Compound & Method & Remark & d$_{TS}$(Ir-C), breaking bond [angstrom] & Magnitude of the TS imaginary frequency with the slab atoms held fixed [cm-1] & net charge on the adsorbate at the saddle point (Bader partitioning) [e] & Change in forward activation energy on including zero-point energy [eV] \\
\hline
reaction Ir(CH$_{2}$CHCH)* → Ir* + CH$_{2}$CHCH* on Al/Ir-terminated IrAl(110) & rev-vdW-DF2 & - & 3.00 & 105 & -1.58 & -0.06 \\
Ir(CH$_{2}$CHCH$_{2}$)* dissociation into Ir* and CH$_{2}$CHCH$_{2}$* on Si-terminated IrSi(011) (b < a < c setting) & rev-vdW-DF2 & the surface itself rearranges; the barrier may be far too high, as the path may not begin at the reactant's lowest pose & 3.21 & 50 & -1.49 & -0.03 \\
reaction Ir(cyclo[CH2CHCHCHCHCH])(MeCp)* → Ir(MeCp)* + cyclo[CH2CHCHCHCHCH]* on Ir(111) & rev-vdW-DF2 & the barrier may be far too high, as the path may not begin at the reactant's lowest pose & 2.55 & 131 & 0.11 & 0.03 \\